Formula  Space group  System  Theory  Result
AsSbSeTe$_2$  -  2D form  PET-OMAD-S (machine-learned potential)  lowest zone-center optical phonon frequency (negative if imaginary) 42.42 cm⁻¹
h-BN  P6$_3$/mmc  +0.75% biaxial strain in the (0001) plane  DFT (LDA)  lowest zone-center optical phonon frequency (negative if imaginary) 43.13 cm⁻¹
TaNb3N4  Pmm2  -  DFT (PBEsol)  lowest zone-center optical phonon frequency (negative if imaginary) 180.9 cm⁻¹
LiAuTe  Cmcm  -  DFT (PBEsol)  lowest zone-center optical phonon frequency (negative if imaginary) -68.14 cm⁻¹
L10 CoNi  P4/mmm  at 15 GPa  rev-vdW-DF2  lowest zone-center optical phonon frequency (negative if imaginary) 218.2 cm⁻¹
ordered SnS$_{0.6}$Se$_{1.4}$  Cm  -  PET-OMAD-S+D3(BJ) (machine-learned potential)  lowest zone-center optical phonon frequency (negative if imaginary) 41.89 cm⁻¹
rock-salt SrTe  Fm-3m  -0.8% biaxial strain in the (001) plane  DFT (LDA)  lowest zone-center optical phonon frequency (negative if imaginary) 122.2 cm⁻¹
half-Heusler LiMgP  F$\bar{4}$3m  -0.5% uniaxial strain along [110]  DFT (PBEsol)  lowest zone-center optical phonon frequency (negative if imaginary) 306.7 cm⁻¹; relative permittivity ε$_r$ (electronic contribution, averaged over directions) 7.013; n$_{avg}$ (long-wavelength limit, mean over directions) 2.648
anatase (TiO$_2$)  -  -  DFT (r2SCAN)  lowest zone-center optical phonon frequency (negative if imaginary) 137.7 cm⁻¹
SnSi$_5$  P3m1  +2.4% biaxial strain in the (0001) plane  DFT (r2SCAN)  lowest zone-center optical phonon frequency (negative if imaginary) 72.95 cm⁻¹
C  -  sheet, -1.5% uniaxial strain along a shortest lattice vector  DFT (PBE)  lowest zone-center optical phonon frequency (negative if imaginary) 869.1 cm⁻¹
2H-CuInO2  P63/mmc  -  MACE-MPA-0 (machine-learned potential)  lowest zone-center optical phonon frequency (negative if imaginary) 32.97 cm⁻¹
Ge2Si  C2/m  +1% biaxial strain in the (001) plane, other dimensions held  Tersoff (force field)  lowest zone-center optical phonon frequency (negative if imaginary) 141.2 cm⁻¹
YBiCr$_2$O$_6$  R3  -  PET-OMat-S (machine-learned potential)  lowest zone-center optical phonon frequency (negative if imaginary) 103.8 cm⁻¹
L12 TiCo$_3$  Pm$\bar{3}$m  -  DFT (PBE)  lowest zone-center optical phonon frequency (negative if imaginary) 195.1 cm⁻¹
ordered Ga$_{0.5}$Al$_{0.5}$As$_{0.5}$Sb$_{0.5}$  Pmm2  -2% biaxial strain in the (001) plane  DFT (LDA)  lowest zone-center optical phonon frequency (negative if imaginary) 61.77 cm⁻¹